Ga2AlP2As (I4/mmm); N12-SX; density of states within about 0.2 eV of the Fermi level 0.352 states/eV per atom
AlMoN2 (P-3m1); DFT-r2SCAN; density of states within about 0.2 eV of the Fermi level 0.278 states/eV per atom; mean Fermi velocity 6.392 10⁵ m/s
Pt7Cu (Fm-3m), +3% biaxial strain in the (001) plane, other dimensions held; DFT-PBEsol; density of states within about 0.2 eV of the Fermi level 1.333 states/eV per atom; energy relative to the unstrained cell 41.37 meV/atom; mean in-plane stress, positive in tension 15.02 GPa
Sn2ZrS3Te3 (P3m1); SCAN; density of states within about 0.2 eV of the Fermi level 0.224 states/eV per atom